Compound	Space group	Case	Functional	Remark	Result
Ni7GaAs2	I4/mmm	P substituting for As, 1 in 10	SG4	doubtful: it includes the strain energy of another functional's geometry	substitutional energy -1.04 eV
copper zinc chromium sulfide CuZnCr4S8	F222, orthorhombic	neutral Cu-on-S antisite defect (next to 3 Cr and 1 Cu), periodic cell with 28 atoms	DFT-PBEsol	-	D(E) averaged from about 0.4 eV below to about 0.4 eV above EF 0.247 states/eV per atom; spin polarisation near the Fermi level 83.48 %; total magnetic moment per cell 22.97 μ_B; max. atomic spin moment ms 2.705 μ_B
(110)-oriented intermetallic Ta2Nb2Ru surface	I4/mmm, tetragonal	9.0-Å-thick slab	DFT-HSE06	-	D(E) averaged from about 0.2 eV below to about 0.2 eV above EF 0.747 states/eV per atom
cesium thallium vanadium selenide Cs2TlVSe4	I-42m, tetragonal	(001) facet, 11.5-Å-thick slab	optPBE-vdW	-	ionisation energy 4.86 eV
kotulskite (palladium monotelluride)	-	-	WC	-	D(E) averaged from about 0.4 eV below to about 0.4 eV above EF 0.509 states/eV per atom
intermetallic Mg3Y3RhPd2	P31m, trigonal	neutral interstitial B, periodic cell with 27 atoms	DFT-r2SCAN	-	maximum displacement of a host atom from its unrelaxed position 0.236 angstrom
intermetallic IrRu8	I4/mmm, tetragonal	-	DFT-HSE06	doubtful: it includes the strain energy of another functional's geometry	E_f 0.11 eV/atom
calcium iron oxide Ca4FeO5	I4/m, tetragonal	(100) facet, 14.7-Å-thick slab	DFT-HSE06	-	electron affinity χ 0.98 eV
γ-Ge3N4	Fd-3m	W substituting for Ge (6-fold site), 1 in 24	DFT-r2SCAN	-	total magnetic moment per cell 2 μ_B
(010)-oriented cotunnite-type manganese(II) fluoride surface	-	10.5-Å-thick slab	DFT-PBEsol	not the ground state	ionisation energy 5.37 eV
magnesium zinc selenide MgZn2Se3	I-4m2, tetragonal	-	DFT-HSE06	-	calculated bandgap 2.68 eV
(110)-oriented intermetallic Hf5MnRh4 surface	P4/mmm, tetragonal	9.0-Å-thick slab	DFT-r2SCAN	-	net magnetization 0.27 μB per atom